Task: estimate the MS1 result for Ta₂C (tantalum hemicarbide) (No. 140).
Answer: density of states within about 0.2 eV of the Fermi level 0.407 states/eV per atom

Q: What does SOGGA give for Cr₃Ge₂V₃ (No. 25) (shear strain of +3% between the [010] and [001] directions)?
A: The density of states within about 0.2 eV of the Fermi level is 0.484 states/eV per atom.

Q: What does HSE give for La4GeSi3 (Pmm2) (+1.5% biaxial strain in the (001) plane, other dimensions held)?
A: The density of states within about 0.2 eV of the Fermi level is 0.665 states/eV per atom, the energy relative to the unstrained cell is 6.305 meV/atom and the mean in-plane stress, positive in tension is 2.574 GPa.

Task: estimate the r²SCAN result for FeNiLi2 (P4mm).
Answer: density of states within about 0.2 eV of the Fermi level 0.701 states/eV per atom, mean Fermi velocity 3.783 10⁵ m/s, spin polarisation near the Fermi level -58.40 % and largest spin moment on one atom 2.838 μB

Task: estimate the WC result for Ga₅Mn₄Ni (No. 123).
Answer: density of states within about 0.2 eV of the Fermi level 0.494 states/eV per atom, spin polarisation near the Fermi level -21.90 % and largest spin moment on one atom 2.608 μB

Q: What does r2SCAN+D3(BJ) give for AsLuSbY (No. 160) (lattice parameters set to LaYAsSb values)?
A: The density of states within about 0.2 eV of the Fermi level is 0.093 states/eV per atom.

Q: What does GGA-PBEsol give for OsTa₃ (No. 223)?
A: The density of states within about 0.2 eV of the Fermi level is 0.579 states/eV per atom, the shear modulus (Hill average) is 118.1 GPa, the Young's modulus (Hill average) is 308.9 GPa, the elastic constant C11 is 515.8 GPa, the elastic constant C12 is 144.3 GPa and the elastic constant C44 is 86.50 GPa.

Task: estimate the PBEsol+SOC result for Sr2CoGe (R3m) (+2% uniaxial strain along [0001], other dimensions held).
Answer: density of states within about 0.2 eV of the Fermi level 1.020 states/eV per atom, energy relative to the unstrained cell 1.327 meV/atom and uniaxial stress, positive in tension 0.713 GPa

Task: estimate the DFT-LDA result for VRh (P4/mmm).
Answer: density of states within about 0.2 eV of the Fermi level 1.087 states/eV per atom and mean Fermi velocity 4.441 10⁵ m/s

Task: estimate the LDA+SOC result for CaLa₃Se₄ (No. 65).
Answer: density of states within about 0.2 eV of the Fermi level 0.500 states/eV per atom

Q: What does LDA+SOC give for Cu₂MnPt (No. 123) (P = 2.5 GPa)?
A: The density of states within about 0.2 eV of the Fermi level is 0.520 states/eV per atom, the largest spin moment on one atom is 3.654 μB and the largest orbital moment on one atom, in size is 0.047 μB.

Task: estimate the MS-B86bl result for Ga₂Lu₂PdPt₃ (No. 156).
Answer: density of states within about 0.2 eV of the Fermi level 0.533 states/eV per atom

Task: estimate the GGA-PBEsol result for Al₂InZr (No. 123).
Answer: density of states within about 0.2 eV of the Fermi level 0.509 states/eV per atom, shear modulus (Hill average) 47.50 GPa, Young's modulus (Hill average) 122.9 GPa, elastic constant C11 143.0 GPa, elastic constant C12 96.12 GPa and elastic constant C13 61.54 GPa

Task: estimate the DFT-LDA result for CoNi₂PtRu₂ (No. 99) (lattice parameters set to Fe₂CoPtNi₂ values).
Answer: density of states within about 0.2 eV of the Fermi level 1.188 states/eV per atom, spin polarisation near the Fermi level -8.06 %, largest spin moment on one atom 0.558 μB, magnetocrystalline anisotropy (positive for an easy axis) 0.009 meV/atom, magnetocrystalline anisotropy per volume (positive for an easy axis) 0.126 MJ/m³ and orbital moment of the most magnetic element 0.019 μB

Q: What does GGA-PBEsol give for MoNb₇ (No. 123)?
A: The density of states within about 0.2 eV of the Fermi level is 1.240 states/eV per atom.

Q: What does DFT-LDA give for Ni4Pd3 (I4/mmm)?
A: The density of states within about 0.2 eV of the Fermi level is 1.645 states/eV per atom, the spin polarisation near the Fermi level is -66.32 % and the largest spin moment on one atom is 0.694 μB.